Compound, System, Theory, Remark, Total electron-impact ionization cross section at 8 eV [Å²], Total electron-impact ionization cross section at 10 eV [Å²], Total electron-impact ionization cross section at 12 eV [Å²], Total electron-impact ionization cross section at 15 eV [Å²], Total electron-impact ionization cross section at 20 eV [Å²], Total electron-impact ionization cross section at 30 eV [Å²]
gaseous Mg(iPr-amd)2, "name: bis(N,N'-diisopropylacetamidinato)magnesium", binary-encounter-Bethe (BEB) theory on Hartree-Fock orbitals with an ωB97M-V threshold, not checked against measurements, 0.224, 0.996, 2.06, 5.99, 16.8, 33.3
gaseous ZrF, name: zirconium monofluoride, binary-encounter-Bethe (BEB) theory on Hartree-Fock orbitals with an ωB97M-V threshold, not checked against measurements; Hartree-Fock's electronic state may differ from DFT's; a ground state's spin is unsure, 0.590, 1.64, 2.58, 3.59, 4.71, 5.92
gaseous In(EtCp)Me, name: (ethylcyclopentadienyl)(methyl)indium, binary-encounter-Bethe (BEB) theory on Hartree-Fock orbitals with an ωB97M-V threshold, not checked against measurements, 0.333, 1.39, 2.70, 4.88, 9.75, 16.7
gaseous Hf(NCO), name: (isocyanato)hafnium, binary-encounter-Bethe (BEB) theory on Hartree-Fock orbitals with an ωB97M-V threshold, not checked against measurements; its ionization threshold is unsure; Hartree-Fock's electronic state may differ from DFT's, 0.357, 1.43, 2.37, 3.77, 5.53, 7.84
gaseous InH(NMe2)2, name: bis(dimethylamido)hydridoindium, binary-encounter-Bethe (BEB) theory on Hartree-Fock orbitals with an ωB97M-V threshold, not checked against measurements, 0.0817, 0.612, 1.38, 3.09, 7.17, 13.3
gaseous Ta(NEt2), name: (diethylamido)tantalum, binary-encounter-Bethe (BEB) theory on Hartree-Fock orbitals with an ωB97M-V threshold, not checked against measurements; its ionization threshold is unsure; Hartree-Fock's electronic state may differ from DFT's, 0.547, 1.86, 3.21, 5.29, 9.25, 14.6
gaseous Hf(SH)2, name: bis(sulfanyl)hafnium, binary-encounter-Bethe (BEB) theory on Hartree-Fock orbitals with an ωB97M-V threshold, not checked against measurements; Hartree-Fock's electronic state may differ from DFT's, 0.115, 0.770, 1.92, 4.13, 7.45, 11.0
gaseous IrCp(CO)(py), name: carbonyl(cyclopentadienyl)(pyridine)iridium, binary-encounter-Bethe (BEB) theory on Hartree-Fock orbitals with an ωB97M-V threshold, not checked against measurements; Hartree-Fock's electronic state may differ from DFT's, 0.751, 1.78, 3.68, 6.73, 12.7, 22.2